Computed values

r²SCAN predicts that the (121) facet of LuCoO$_{3}$ perovskite (spin-paired calculation) has a surface formation energy of 1.83 J/m².
r2SCAN+rVV10 gives the (101) facet of lithium yttrium silver telluride LiY$_{2}$AgTe$_{4}$ (P-4, tetragonal) a surface formation energy of 0.62 J/m².
r²SCAN gives the (10-10) facet of Zr$_{6}$CN (P-31c, trigonal) a surface formation energy of 1.99 J/m².
r2SCAN+rVV10 predicts that the (10-17) surface of MgHgTe2 (R-3m) (remark: perhaps lowered by a distortion) has a surface formation energy of 0.25 J/m².